Simulation summary

We ran transition-state theory on optB88-vdW//r2SCAN+rVV10 on tetrakis(dimethylamido)hafnium adsorbed on a full inhibitor layer of 1-octanethiol (bound by OctSH → C8H17S* + ½ H2; 5.7 per nm²), less one molecule per cell, on bare ruthenium(0001) (10 Pa gas pressure, 1.57 nm² cell) (remark: not checked against measurements; the reference layer relaxed to a lower form; with estimated vibrations) and found that its log10(equilibrium coverage) of the molecularly adsorbed species at 250 °C, as a fraction of sites and with reactions neglected is -8.0.

We ran transition-state theory on r2SCAN+rVV10 on tetrakis(dimethylamido)hafnium adsorbed on a full inhibitor layer of imidazole (bound by imidazole + OH* → C3H3N2* + H2O; 3.3 per nm²), less one molecule per cell, on amorphous HfO₂ with 6.7 OH/nm² (10 Pa gas pressure, 1.19 nm² cell) (remark: not checked against measurements; a better pose may have been missed; one patch of a glass that a learned potential made; with estimated vibrations) and found that its log10(equilibrium coverage) of the molecularly adsorbed species at 250 °C, as a fraction of sites and with reactions neglected is -3.9.

We ran transition-state theory on r2SCAN+rVV10 on (cyclopentadienyl)trimethoxohafnium adsorbed on a full inhibitor layer of butanethiol (bound by BuSH → C4H9S* + ½ H2; 6.1 per nm²), less one molecule per cell, on bare copper(111) (10 Pa gas pressure, 1.48 nm² cell) (remark: not checked against measurements; with estimated vibrations) and found that its log10(equilibrium coverage) of the molecularly adsorbed species at 250 °C, as a fraction of sites and with reactions neglected is -7.3.

When MoCl5 adsorbed on a full inhibitor layer of HCOOH (bound by HCOOH → CHO2* + ½ H2; 7.4 per nm²) on bare tungsten(110) (10 Pa gas pressure, 1.48 nm² cell) is calculated with transition-state theory on optB88-vdW//r2SCAN+rVV10 (remark: not checked against measurements; with estimated vibrations), the log10(equilibrium coverage) of the molecularly adsorbed species at 400 °C, as a fraction of sites and with reactions neglected is -1.1.